First-principles data

1. La<sub>3</sub>Ir<sub>2</sub>Ga<sub>3</sub> (space group Cmcm): DFT (r2SCAN) resistivity × MFP, worst axis 22.9 ×10⁻¹⁶ Ω m²
2. Nb<sub>6</sub>Cr<sub>5</sub>Mn (space group Immm): DFT (r2SCAN) Nb 4d partial density of states at the Fermi level per eV per Nb atom 0.50, Cr 3d partial density of states at the Fermi level per eV per Cr atom 0.96, Mn 3d partial density of states at the Fermi level per eV per Mn atom 0.59